First-principles data

Ba4N2HBr (R-3m), (11-20) face, 8.0 Å film by LDA → electron affinity 0.39 eV
In3Al2N3P2 (Cm), (010) face, 3.6 Å film by HSEsol → electron affinity 3.39 eV
ceria (CeO2) (Fm-3m), (311) face, 9.8 Å film by r²SCAN+D4 → electron affinity 3.33 eV; vs experimental value: CeO2 (Fm-3m): electron affinity 4 eV (from conduction band minimum versus vacuum)
NaIBr3 (P-1), (100) face, 11.1 Å film by TM → electron affinity 4.71 eV
SrGe2I6 (C2/m), 2D form, 2 layers by rev-vdW-DF2 → electron affinity 3.95 eV
AgOF, (010)-cut slab, about 10 Å thick (on the ordered crystal's own axes), with Au for the outermost Ag by MGGAC → electron affinity 5.90 eV
CuZnGaSe3 (Cm), (010) surface, 5.9 Å film by MS1 → electron affinity 3.94 eV
PtSSe (R-3m), 2D form, 2 layers by r²SCAN+D3(BJ) → electron affinity 5.07 eV
BaLaFeO4 (I4mm), (100) face, 9.4 Å film by HSE06 (remark: doubtful) → electron affinity 2.29 eV
FeWO4Cl (P4/nmm), 2D form, 1 layer by r2SCAN (remark: not the ground state) → electron affinity 6.44 eV
ordered GaP0.2As0.8 (I-4m2), (100) face, 7.9 Å film by HSE06 → electron affinity 3.79 eV
BeZn3S4 (I-42m), (100) surface, 10.5 Å film by PBEsol → electron affinity 5.01 eV
ZrWMoS6 (Cm), 2D form, 2 layers by HSE06+D3 → electron affinity 5.73 eV
Sc5AlN6 (Cmmm), (010) face, 13.2 Å film by vdW-DF3-opt2 → electron affinity 3.50 eV
Ta2Cr2O11 (R-3m), 2D form, 2 layers by N12-SX → electron affinity 6.22 eV
SrGeF6 (strontium hexafluorogermanate) (R-3m), (11-20) face, 10.7 Å film by HSEsol → electron affinity 2.91 eV